Relaxed structures from a DFT study of Ti substituting for Sc at the coincidence interface of Al3Sc(111) with Ti(0001)

They can include metastable forms and reference structures, such as a clean host or a free molecule. Learned potentials proposed many of the starting structures, and made any amorphous part.

A periodic cell (Al54Sc17Ti49), relaxed in r2SCAN with the first 24 atoms held:
120
Lattice="8.6688 5.0049 0 -8.6688 5.0049 0 -2.8896 1.6683 23.6332" pbc="T T T"
Ti -2.883 1.686 19.965
Ti -1.45 4.169 19.965
Ti -8.686 6.691 19.965
Ti -5.773 6.691 19.965
Ti -2.906 6.691 19.965
Ti 0.006 6.691 19.965
Ti 2.873 6.691 19.965
Ti -4.34 9.174 19.965
Ti 1.44 9.174 19.965
Ti -4.34 4.182 20.167
Ti 1.44 4.182 20.167
Ti -1.45 9.187 20.167
Al -2.848 3.321 22.355
Al -0.052 3.321 22.355
Al -10.119 5.904 22.355
Al -4.34 5.904 22.355
Al 1.44 5.904 22.355
Al -5.738 8.326 22.355
Al -2.941 8.326 22.355
Al 0.041 8.326 22.355
Al 2.838 8.326 22.355
Sc -7.229 5.851 22.47
Sc -1.45 5.851 22.47
Sc 4.329 5.851 22.47
Al 1.44 2.492 1.124
Al -8.658 5.025 1.125
Al -5.801 5.026 1.124
Al -2.878 5.026 1.125
Al -0.022 5.026 1.124
Al 2.901 5.026 1.125
Al 5.757 5.026 1.124
Al -1.45 7.497 1.123
Al 4.33 7.497 1.123
Sc -1.449 2.513 1.153
Sc -4.34 7.518 1.153
Sc 1.44 7.518 1.153
Al -1.45 0.848 3.521
Al -5.785 3.347 3.522
Al -2.892 3.347 3.522
Al -0.006 3.347 3.522
Al 2.888 3.347 3.522
Sc -7.228 5.85 3.496
Al -4.339 5.853 3.522
Sc -1.449 5.85 3.494
Al 1.44 5.852 3.522
Sc 4.33 5.85 3.494
Al -2.895 8.352 3.522
Al -0.002 8.352 3.521
Al -2.893 1.683 5.877
Al -0.005 1.681 5.882
Al -7.227 4.181 5.882
Sc -4.343 4.186 5.907
Al -1.451 4.18 5.877
Sc 1.441 4.177 5.908
Al 4.333 4.18 5.877
Al -5.782 6.685 5.881
Al -2.894 6.688 5.877
Al -0.001 6.684 5.877
Al 2.883 6.684 5.877
Sc -1.443 9.191 5.907
Sc -1.451 2.516 8.242
Sc -4.334 7.521 8.242
Sc 1.442 7.516 8.241
Al -4.342 2.542 8.274
Al 1.442 2.517 8.287
Al -8.672 5.016 8.285
Al -5.782 5.016 8.286
Al -2.917 5.008 8.273
Al 0.017 4.999 8.274
Al 2.867 5 8.273
Al 5.801 5.007 8.273
Al -1.443 7.547 8.274
Ti -7.226 5.85 10.514
Sc 4.332 5.85 10.552
Sc -1.448 5.85 10.552
Al 0.052 3.332 10.662
Al 2.832 3.332 10.662
Al -5.768 3.402 10.661
Al -2.954 3.382 10.667
Al -4.379 5.81 10.66
Al 1.442 5.78 10.666
Al 7.262 5.811 10.661
Al -2.831 8.387 10.666
Al -0.016 8.407 10.661
Ti -1.463 2.52 12.851
Ti -4.324 7.525 12.85
Ti 1.441 7.501 12.852
Ti -4.35 2.534 13.05
Ti -8.669 5.017 13.002
Ti -5.784 5.016 13.002
Ti -7.227 7.516 13.001
Ti -1.435 7.539 13.05
Ti -2.917 5.016 13.051
Ti 0.008 4.994 13.051
Ti 2.875 4.994 13.05
Ti -2.869 10.021 13.051
Ti -8.695 6.699 15.247
Ti -5.761 6.698 15.248
Ti 1.442 9.16 15.248
Ti -2.874 1.7 15.27
Ti -1.455 4.154 15.269
Ti -2.913 6.705 15.268
Ti 0.023 6.693 15.27
Ti 2.859 6.693 15.268
Ti -4.33 9.159 15.269
Ti -4.35 4.191 15.371
Ti 1.442 4.169 15.371
Ti -1.436 9.196 15.37
Ti -1.447 2.509 17.632
Ti -4.342 7.514 17.632
Ti 1.44 7.519 17.633
Ti -4.34 2.543 17.744
Ti -5.76 5 17.74
Ti -2.919 5 17.743
Ti 0.021 4.999 17.745
Ti 2.86 5 17.743
Ti -7.229 7.545 17.739
Ti -1.451 7.548 17.744
Ti -2.869 10.004 17.745
Ti -0.027 10.006 17.738

A periodic cell (Al54Sc17Ti49), relaxed in r2SCAN with the first 24 atoms held:
120
Lattice="8.6688 5.0049 0 -8.6688 5.0049 0 -2.8896 1.6683 23.6332" pbc="T T T"
Ti -2.883 1.686 19.965
Ti -1.45 4.169 19.965
Ti -8.686 6.691 19.965
Ti -5.773 6.691 19.965
Ti -2.906 6.691 19.965
Ti 0.006 6.691 19.965
Ti 2.873 6.691 19.965
Ti -4.34 9.174 19.965
Ti 1.44 9.174 19.965
Ti -4.34 4.182 20.167
Ti 1.44 4.182 20.167
Ti -1.45 9.187 20.167
Al -2.848 3.321 22.355
Al -0.052 3.321 22.355
Al -10.119 5.904 22.355
Al -4.34 5.904 22.355
Al 1.44 5.904 22.355
Al -5.738 8.326 22.355
Al -2.941 8.326 22.355
Al 0.041 8.326 22.355
Al 2.838 8.326 22.355
Sc -7.229 5.851 22.47
Sc -1.45 5.851 22.47
Sc 4.329 5.851 22.47
Al 1.44 2.491 1.124
Al -8.657 5.026 1.125
Al -5.802 5.027 1.125
Al -2.878 5.026 1.126
Al -0.023 5.027 1.125
Al 2.902 5.026 1.125
Al 5.757 5.027 1.125
Al -1.45 7.497 1.124
Al 4.33 7.497 1.124
Sc -1.45 2.513 1.154
Sc -4.339 7.518 1.153
Sc 1.44 7.518 1.153
Al -1.449 0.853 3.524
Al -5.787 3.348 3.518
Al -2.887 3.344 3.524
Al -0.011 3.345 3.524
Al 2.889 3.348 3.518
Sc -1.449 5.844 3.502
Sc -7.234 5.854 3.501
Al -4.341 5.854 3.518
Al 1.442 5.854 3.518
Sc 4.335 5.854 3.502
Al -2.896 8.351 3.519
Al -0.002 8.35 3.519
Al -2.874 1.691 5.901
Al -0.023 1.691 5.902
Al -7.229 4.185 5.88
Sc -4.343 4.186 5.892
Al -1.449 4.161 5.902
Sc 1.446 4.186 5.892
Al 4.333 4.185 5.88
Al -5.786 6.685 5.879
Al -2.892 6.683 5.88
Al -0.005 6.683 5.88
Al 2.889 6.686 5.88
Sc -1.449 9.182 5.893
Ti -1.448 2.514 8.2
Sc -4.338 7.519 8.238
Sc 1.441 7.519 8.239
Al -4.301 2.535 8.256
Al 1.404 2.534 8.255
Al -8.707 5.039 8.256
Al -5.761 5.004 8.259
Al -2.891 4.975 8.255
Al -0.006 4.975 8.255
Al 2.865 5.004 8.258
Al 5.811 5.039 8.256
Al -1.449 7.546 8.26
Sc -7.217 5.844 10.537
Sc 4.321 5.844 10.537
Sc -1.447 5.861 10.537
Al -5.718 3.374 10.649
Al -2.904 3.352 10.622
Al 0.007 3.352 10.622
Al 2.822 3.374 10.649
Al -4.33 5.781 10.647
Al 1.433 5.781 10.648
Al 7.22 5.838 10.621
Al -2.837 8.393 10.649
Al -0.06 8.393 10.649
Ti -4.339 7.517 12.827
Ti 1.441 7.517 12.826
Ti -1.449 2.512 12.874
Ti -4.337 2.53 13.029
Ti -2.907 5.006 13.03
Ti 0.011 5.005 13.029
Ti -7.229 7.535 13.029
Ti -2.878 10.012 13.031
Ti -0.018 10.012 13.03
Ti -5.773 5.009 13.057
Ti 2.876 5.009 13.056
Ti -1.448 7.53 13.056
Ti -2.878 1.689 15.262
Ti -1.448 4.162 15.261
Ti -8.689 6.695 15.26
Ti -5.761 6.711 15.26
Ti -2.928 6.693 15.258
Ti 0.029 6.692 15.26
Ti 2.863 6.711 15.258
Ti -4.327 9.153 15.26
Ti 1.431 9.153 15.26
Ti -4.331 4.18 15.372
Ti 1.435 4.18 15.372
Ti -1.448 9.196 15.372
Ti -1.45 2.511 17.628
Ti -4.34 7.516 17.632
Ti 1.44 7.516 17.632
Ti -4.34 2.542 17.743
Ti -5.758 4.999 17.743
Ti -2.919 4.999 17.742
Ti 0.02 4.999 17.743
Ti 2.86 5 17.741
Ti -7.23 7.547 17.743
Ti -1.451 7.547 17.742
Ti -2.869 10.005 17.744
Ti -0.029 10.005 17.742

A slab (Al54Sc17Ti49, net moment 13.1 μB), relaxed in r2SCAN with the first 24 atoms held:
120
Lattice="8.6688 5.0049 0 -8.6688 5.0049 0 0 0 34.34" pbc="T T F"
Ti -2.883 1.686 13.433
Ti -0.016 1.686 13.433
Ti 2.897 1.686 13.433
Ti -1.449 4.169 13.433
Ti 4.33 4.169 13.433
Ti -2.906 6.691 13.433
Ti 0.007 6.691 13.433
Ti 2.873 6.691 13.433
Ti 1.44 9.174 13.433
Ti -4.339 4.182 13.634
Ti 1.44 4.182 13.634
Ti 7.22 4.182 13.634
Al -1.449 0.899 15.823
Al -2.848 3.321 15.823
Al -0.051 3.321 15.823
Al 2.932 3.321 15.823
Al 5.728 3.321 15.823
Al -4.339 5.904 15.823
Al 1.44 5.904 15.823
Al 0.042 8.326 15.823
Al 2.839 8.326 15.823
Sc 1.44 0.845 15.938
Sc -1.449 5.85 15.938
Sc 4.33 5.85 15.938
Ti -0.009 0.004 6.526
Ti -4.339 2.515 6.525
Ti -1.45 2.51 6.499
Ti 1.44 2.515 6.526
Ti 4.33 2.509 6.5
Ti -5.78 5.01 6.527
Ti -2.898 5.01 6.526
Ti -0.001 5.01 6.527
Ti 2.881 5.009 6.527
Ti 5.778 5.01 6.527
Ti -1.45 7.52 6.526
Ti 1.44 7.515 6.499
Ti -2.893 1.678 8.727
Ti -0.007 1.678 8.726
Ti 2.886 1.678 8.727
Ti -7.229 4.177 8.727
Ti -1.45 4.176 8.728
Ti 4.329 4.176 8.728
Ti -2.896 6.683 8.727
Ti -0.003 6.684 8.727
Ti 2.883 6.683 8.726
Ti -4.34 4.18 8.772
Ti 1.44 4.18 8.772
Ti 7.219 4.18 8.772
Ti -1.449 2.511 11.131
Ti 4.33 2.511 11.131
Ti 1.441 7.516 11.131
Ti -4.338 2.547 11.216
Ti 1.441 2.547 11.216
Ti -5.753 4.996 11.217
Ti -2.925 4.995 11.217
Ti 0.027 4.996 11.217
Ti 2.855 4.996 11.216
Ti 5.806 4.996 11.217
Ti 8.634 4.995 11.216
Ti -1.449 7.552 11.216
Al -2.879 1.693 18.221
Al -0.022 1.692 18.223
Al 2.9 1.693 18.221
Al -1.451 4.164 18.22
Al 4.328 4.163 18.22
Al -2.912 6.697 18.223
Al 0.011 6.698 18.222
Al 2.868 6.698 18.223
Al 1.438 9.168 18.22
Sc -4.341 4.185 18.25
Sc 1.439 4.185 18.25
Sc 7.218 4.185 18.251
Al -0.011 0.016 20.619
Al -4.344 2.526 20.618
Sc -1.453 2.522 20.585
Al 1.437 2.526 20.618
Sc 4.326 2.521 20.586
Al -5.786 5.023 20.62
Al -2.902 5.023 20.619
Al -0.006 5.023 20.619
Al 2.878 5.022 20.621
Al 5.772 5.022 20.619
Al -1.453 7.53 20.62
Sc 1.436 7.526 20.586
Al -1.456 0.852 22.972
Sc 1.43 0.861 22.986
Al -5.794 3.362 22.977
Al -2.906 3.364 22.97
Al -0.005 3.364 22.97
Al 2.883 3.362 22.978
Al 5.768 3.357 22.977
Al -4.349 5.865 22.979
Sc -1.456 5.859 22.986
Al 1.437 5.865 22.979
Sc 4.327 5.866 22.986
Al -0.01 8.361 22.977
Sc -4.352 4.201 25.326
Sc 1.435 4.201 25.325
Sc 7.21 4.194 25.324
Al -2.92 1.685 25.363
Al 0.003 1.686 25.364
Al 2.851 1.682 25.379
Al -7.24 4.227 25.374
Al -1.459 4.22 25.361
Al 4.323 4.228 25.375
Al -2.881 6.686 25.379
Al -0.036 6.685 25.378
Al 2.9 6.688 25.378
Ti -1.461 2.539 27.46
Sc 4.317 2.537 27.661
Sc 1.43 7.543 27.661
Al -0.027 0.102 27.839
Al -4.285 2.513 27.837
Al 1.365 2.512 27.838
Al -2.852 4.995 27.834
Al -0.07 4.994 27.83
Al -5.839 5.064 27.831
Al 2.917 5.064 27.833
Al 5.775 5.108 27.832
Al -1.46 7.493 27.831

A slab (Al54Sc17Ti49, net moment 13.1 μB), relaxed in r2SCAN with the first 24 atoms held:
120
Lattice="8.6688 5.0049 0 -8.6688 5.0049 0 0 0 34.34" pbc="T T F"
Ti -2.883 1.686 13.433
Ti -0.016 1.686 13.433
Ti 2.897 1.686 13.433
Ti -1.449 4.169 13.433
Ti 4.33 4.169 13.433
Ti -2.906 6.691 13.433
Ti 0.007 6.691 13.433
Ti 2.873 6.691 13.433
Ti 1.44 9.174 13.433
Ti -4.339 4.182 13.634
Ti 1.44 4.182 13.634
Ti 7.22 4.182 13.634
Al -1.449 0.899 15.823
Al -2.848 3.321 15.823
Al -0.051 3.321 15.823
Al 2.932 3.321 15.823
Al 5.728 3.321 15.823
Al -4.339 5.904 15.823
Al 1.44 5.904 15.823
Al 0.042 8.326 15.823
Al 2.839 8.326 15.823
Sc 1.44 0.845 15.938
Sc -1.449 5.85 15.938
Sc 4.33 5.85 15.938
Ti -0.008 0.007 6.525
Ti -4.338 2.518 6.524
Ti -1.449 2.512 6.498
Ti 1.441 2.518 6.524
Ti 4.331 2.512 6.497
Ti -5.779 5.012 6.526
Ti -2.898 5.012 6.525
Ti 0 5.012 6.525
Ti 2.881 5.012 6.525
Ti 5.779 5.013 6.526
Ti -1.449 7.523 6.524
Ti 1.441 7.517 6.498
Ti -2.892 1.68 8.726
Ti -0.005 1.68 8.725
Ti 2.887 1.681 8.726
Ti -7.228 4.179 8.726
Ti -1.449 4.178 8.727
Ti 4.33 4.179 8.726
Ti -2.895 6.685 8.726
Ti -0.003 6.685 8.726
Ti 2.884 6.685 8.725
Ti -4.339 4.182 8.771
Ti 1.44 4.182 8.771
Ti 7.22 4.182 8.771
Ti -1.448 2.512 11.129
Ti 4.331 2.512 11.129
Ti 1.441 7.517 11.129
Ti -4.338 2.548 11.216
Ti 1.441 2.548 11.216
Ti -5.752 4.996 11.216
Ti -2.924 4.996 11.216
Ti 0.027 4.996 11.216
Ti 2.855 4.996 11.216
Ti 5.807 4.996 11.216
Ti 8.634 4.996 11.215
Ti -1.448 7.553 11.215
Al -2.877 1.692 18.222
Al -0.022 1.691 18.224
Al 2.903 1.692 18.222
Sc -4.339 4.183 18.246
Al -1.45 4.16 18.221
Sc 1.44 4.183 18.248
Al 4.329 4.161 18.222
Sc 7.219 4.183 18.248
Al -2.912 6.696 18.223
Al 0.012 6.697 18.222
Al 2.867 6.696 18.223
Al 1.439 9.165 18.221
Al -0.011 0.014 20.614
Al -4.341 2.526 20.614
Sc -1.455 2.52 20.595
Al 1.437 2.523 20.614
Sc 4.328 2.514 20.595
Al -5.779 5.017 20.615
Al -2.903 5.016 20.615
Al -0.004 5.02 20.614
Al 2.88 5.018 20.614
Al 5.774 5.018 20.614
Al -1.45 7.527 20.613
Sc 1.442 7.525 20.595
Al -1.455 0.856 22.98
Sc 1.435 0.855 22.968
Al -5.769 3.364 22.985
Al -2.914 3.365 22.985
Al -0.011 3.355 22.978
Al 2.886 3.352 22.98
Al 5.769 3.352 22.979
Al -4.342 5.838 22.988
Sc -1.451 5.859 22.968
Al 1.439 5.861 22.98
Sc 4.326 5.854 22.968
Al -0.004 8.359 22.979
Ti -4.344 4.19 25.205
Sc 1.434 4.192 25.312
Sc 7.215 4.192 25.311
Al -2.945 1.714 25.362
Al 0.022 1.671 25.368
Al -7.187 4.218 25.358
Al -1.5 4.219 25.36
Al 4.325 4.229 25.365
Al -5.786 6.642 25.361
Al -2.901 6.642 25.362
Al -0.042 6.675 25.368
Al 2.925 6.72 25.362
Sc -1.448 2.524 27.653
Sc 4.323 2.538 27.654
Sc 1.425 7.529 27.653
Al 0.029 0.043 27.802
Al 1.439 2.484 27.799
Al -4.345 2.562 27.764
Al -5.76 5.012 27.762
Al -2.93 5.012 27.767
Al -0.054 5.05 27.796
Al 2.915 5.056 27.798
Al 5.733 5.056 27.795
Al -1.46 7.491 27.8

A slab (Al54Sc17Ti49, net moment 12.3 μB), relaxed in r2SCAN with the first 24 atoms held:
120
Lattice="8.6688 5.0049 0 -8.6688 5.0049 0 0 0 34.34" pbc="T T F"
Ti -2.883 1.686 13.433
Ti -0.016 1.686 13.433
Ti 2.897 1.686 13.433
Ti -1.449 4.169 13.433
Ti 4.33 4.169 13.433
Ti -2.906 6.691 13.433
Ti 0.007 6.691 13.433
Ti 2.873 6.691 13.433
Ti 1.44 9.174 13.433
Ti -4.339 4.182 13.634
Ti 1.44 4.182 13.634
Ti 7.22 4.182 13.634
Al -1.449 0.899 15.823
Al -2.848 3.321 15.823
Al -0.051 3.321 15.823
Al 2.932 3.321 15.823
Al 5.728 3.321 15.823
Al -4.339 5.904 15.823
Al 1.44 5.904 15.823
Al 0.042 8.326 15.823
Al 2.839 8.326 15.823
Sc 1.44 0.845 15.938
Sc -1.449 5.85 15.938
Sc 4.33 5.85 15.938
Ti -5.776 5.006 4.696
Ti 1.506 2.455 6.446
Ti -4.361 2.597 6.436
Ti -8.59 4.985 6.447
Ti -2.979 4.99 6.438
Ti -4.399 7.446 6.413
Ti 1.472 7.604 6.413
Ti -1.426 2.499 6.522
Ti 0.002 5.011 6.471
Ti 2.881 5.039 6.543
Ti 5.782 5.011 6.471
Ti -1.474 7.509 6.543
Ti -5.782 5.013 6.96
Ti 0.056 1.643 8.694
Ti -1.44 4.221 8.69
Ti 1.401 4.173 8.735
Ti 4.367 4.164 8.683
Ti 7.207 4.219 8.736
Ti -2.957 6.646 8.696
Ti 0.028 6.661 8.683
Ti 5.744 6.656 8.689
Ti 2.886 6.756 8.696
Ti 2.882 1.801 8.881
Ti -4.228 4.117 8.906
Ti 1.333 9.127 8.882
Ti -1.461 2.519 11.104
Ti 4.356 2.531 11.136
Ti 1.438 7.485 11.136
Ti -4.339 2.53 11.222
Ti 1.415 2.554 11.216
Ti -5.746 4.994 11.21
Ti -2.909 5.006 11.223
Ti 0.024 4.997 11.216
Ti 2.856 4.979 11.198
Ti 5.804 4.999 11.216
Ti 8.616 5.016 11.216
Ti -1.433 7.561 11.198
Al -2.877 1.692 18.223
Al -0.022 1.691 18.225
Al 2.902 1.692 18.222
Sc -4.34 4.184 18.25
Al -1.45 4.161 18.222
Sc 1.44 4.183 18.249
Al 4.33 4.161 18.22
Sc 7.219 4.183 18.249
Al -2.911 6.696 18.222
Al 0.012 6.697 18.222
Al 2.868 6.696 18.223
Al 1.439 9.166 18.221
Al -0.009 0.014 20.618
Al -4.34 2.521 20.617
Sc -1.451 2.518 20.596
Al 1.438 2.521 20.617
Sc 4.328 2.517 20.59
Al -5.784 5.019 20.615
Al -2.897 5.018 20.617
Al -0.005 5.019 20.616
Al 2.88 5.019 20.616
Al 5.775 5.02 20.617
Al -1.451 7.526 20.615
Sc 1.439 7.523 20.59
Al -1.452 0.854 22.983
Sc 1.432 0.856 22.986
Al -5.782 3.351 22.966
Al -2.894 3.353 22.983
Al -0.009 3.353 22.983
Al 2.879 3.35 22.97
Al 5.77 3.359 22.968
Al -4.337 5.854 22.969
Sc -1.453 5.851 22.988
Al 1.433 5.855 22.967
Sc 4.332 5.86 22.987
Al -0.005 8.364 22.968
Sc -4.357 4.198 25.298
Sc 1.447 4.199 25.298
Sc 7.214 4.176 25.299
Al 2.85 1.68 25.366
Al -7.241 4.222 25.361
Al 4.331 4.222 25.363
Al -2.88 6.675 25.364
Al -0.03 6.674 25.363
Al 2.908 6.686 25.363
Al -2.874 1.703 25.478
Al -0.035 1.703 25.475
Al -1.454 4.161 25.477
Al 1.47 2.454 27.721
Sc 4.322 2.528 27.657
Al -8.599 5.036 27.716
Al 5.685 5.032 27.72
Al -2.861 5.098 27.721
Al -0.053 5.098 27.717
Sc 1.433 7.534 27.654
Al 4.285 7.46 27.719
Al -5.79 5.029 27.826
Al 2.875 5.029 27.828
Al -1.456 7.537 27.827

A slab (Al54Sc17Ti49, net moment 8.7 μB), relaxed in r2SCAN with the first 24 atoms held:
120
Lattice="8.6688 5.0049 0 -8.6688 5.0049 0 0 0 34.34" pbc="T T F"
Ti -2.883 1.686 13.433
Ti -0.016 1.686 13.433
Ti 2.897 1.686 13.433
Ti -1.449 4.169 13.433
Ti 4.33 4.169 13.433
Ti -2.906 6.691 13.433
Ti 0.007 6.691 13.433
Ti 2.873 6.691 13.433
Ti 1.44 9.174 13.433
Ti -4.339 4.182 13.634
Ti 1.44 4.182 13.634
Ti 7.22 4.182 13.634
Al -1.449 0.899 15.823
Al -2.848 3.321 15.823
Al -0.051 3.321 15.823
Al 2.932 3.321 15.823
Al 5.728 3.321 15.823
Al -4.339 5.904 15.823
Al 1.44 5.904 15.823
Al 0.042 8.326 15.823
Al 2.839 8.326 15.823
Sc 1.44 0.845 15.938
Sc -1.449 5.85 15.938
Sc 4.33 5.85 15.938
Ti -5.795 5.03 4.607
Ti -4.362 2.599 6.445
Ti -4.397 7.448 6.423
Ti 1.471 7.609 6.42
Ti -1.425 2.506 6.504
Ti 1.498 2.454 6.46
Ti -8.595 4.997 6.466
Ti -2.974 4.999 6.456
Ti 0.001 5.016 6.47
Ti 2.879 5.049 6.523
Ti 5.781 5.016 6.471
Ti -1.479 7.515 6.525
Ti -5.778 5.01 6.92
Ti 0.043 1.656 8.701
Ti -1.436 4.214 8.692
Ti 1.412 4.185 8.732
Ti 4.355 4.174 8.678
Ti 7.203 4.212 8.737
Ti -2.949 6.657 8.698
Ti 0.019 6.672 8.677
Ti 5.753 6.665 8.686
Ti 2.885 6.754 8.693
Ti 2.883 1.79 8.866
Ti -4.233 4.125 8.892
Ti 1.342 9.136 8.868
Ti -1.462 2.52 11.11
Ti 4.353 2.531 11.137
Ti 1.438 7.489 11.137
Ti -4.339 2.533 11.223
Ti 1.419 2.554 11.218
Ti -5.747 4.996 11.215
Ti -2.91 5.006 11.226
Ti 0.024 4.998 11.213
Ti 2.856 4.982 11.2
Ti 5.804 4.999 11.214
Ti 8.618 5.014 11.219
Ti -1.434 7.561 11.201
Al -2.876 1.693 18.223
Al -0.021 1.692 18.225
Al 2.903 1.693 18.222
Sc -4.339 4.185 18.25
Al -1.45 4.162 18.222
Sc 1.441 4.184 18.249
Al 4.33 4.162 18.22
Sc 7.219 4.184 18.249
Al -2.911 6.697 18.223
Al 0.013 6.698 18.222
Al 2.869 6.697 18.223
Al 1.44 9.167 18.221
Al -0.008 0.016 20.618
Al -4.339 2.523 20.617
Sc -1.45 2.52 20.595
Al 1.439 2.523 20.617
Sc 4.33 2.519 20.59
Al -5.783 5.021 20.616
Al -2.895 5.02 20.617
Al -0.004 5.021 20.617
Al 2.882 5.021 20.616
Al 5.776 5.022 20.617
Al -1.449 7.528 20.615
Sc 1.44 7.524 20.59
Al -1.45 0.856 22.983
Sc 1.434 0.858 22.986
Al -5.78 3.354 22.967
Al -2.893 3.356 22.983
Al -0.007 3.355 22.983
Al 2.881 3.353 22.97
Al 5.772 3.361 22.968
Al -4.335 5.857 22.97
Sc -1.451 5.854 22.988
Al 1.435 5.858 22.968
Sc 4.333 5.863 22.987
Al -0.003 8.366 22.968
Sc -4.355 4.201 25.299
Sc 1.449 4.202 25.299
Sc 7.216 4.179 25.299
Al 2.852 1.682 25.367
Al -7.239 4.225 25.362
Al 4.333 4.224 25.363
Al -2.878 6.677 25.365
Al -0.029 6.677 25.363
Al 2.909 6.689 25.364
Al -2.873 1.705 25.478
Al -0.034 1.706 25.474
Al -1.452 4.164 25.477
Al 1.47 2.456 27.72
Sc 4.323 2.531 27.658
Al -8.599 5.039 27.715
Al 5.684 5.036 27.72
Al -2.861 5.1 27.722
Al -0.053 5.101 27.717
Sc 1.433 7.537 27.655
Al 4.285 7.462 27.72
Al -5.789 5.032 27.826
Al 2.875 5.032 27.829
Al -1.455 7.54 27.828
